First-principles data

Task: estimate the HSE06 on r2SCAN geometries result for an In atom (bonded to 5 O; 3.66 Å from the defect) at interstitial H (charge +1; as a hydroxyl; nearest metals Zn at 2.3 Å, Ga at 2.4 Å, Zn at 2.4 Å, In at 2.6 Å and Zn at 2.7 Å) in amorphous InGaZnO4 (cooled at 3 K/ps) (remark: such values missed their lab check, which had only other elements; a learned potential made the glass).
Answer: indium-115 quadrupolar coupling C_Q 321 MHz